pyrite-type GeN2 (space group Pa-3) by DD-RSH-CAM with spin-orbit coupling -> offset of the lowest direct gap above the band gap calculated with DD-RSH-CAM 0.50 eV
Co2ZnSi (space group P4/mmm) by r²SCAN -> shear modulus μ 108 GPa, elastic modulus (E) 273 GPa
Sr₃Cr₂O₇ (space group I4/mmm, tetragonal) by r2SCAN+U -> net magnetization 0.00 Bohr magnetons per atom
CsLiZnS₂ (space group I-4m2, tetragonal) by r2SCAN+rVV10 -> formation energy -1.36 eV/atom
Zn₂Sn₂SbP₃ (space group C2, monoclinic) by an independent-particle absorption spectrum (r2SCAN, shifted to G0W0's gap) -> calculated offset of the absorption edge above Eg 0.14 eV, optical anisotropy Δn (589 nm) 0.547, real part of the complex refractive index at 589 nm 4.30
phenakite (beryllium silicate), (21-31)-oriented surface by r²SCAN -> IP 7.73 eV
AgCu₂SbS₄ (space group I-42m, tetragonal) by Boltzmann equation in r2SCAN+rVV10 (remark: without scattering by electrons) -> lattice thermal conductivity anisotropy κ_max/κ_min at room temperature (dispersion-corrected r2SCAN) 1.33, lattice thermal conductivity along the least conductive direction at room temperature (dispersion-corrected r2SCAN) 1.06 W/m-K, BTE-calculated mean phonon thermal conductivity κph at room temperature using the r²SCAN functional 1.29 W/m-K
HfZrTi₂Sb₂ (space group I4mm, tetragonal) by r²SCAN -> Ep,mid/Ep,max of the three principal plasma energies 0.92, flat-surface absorptance averaged over the solar spectrum 46 %, T_vis (daylight, 200 nm thick film) 0.00 %, −Re(ε)/Im(ε) at a wavelength of 555 nm 0.00, reflectance (555 nm) 48 %, polarised reflectance contrast ΔR at 555 nm 9 points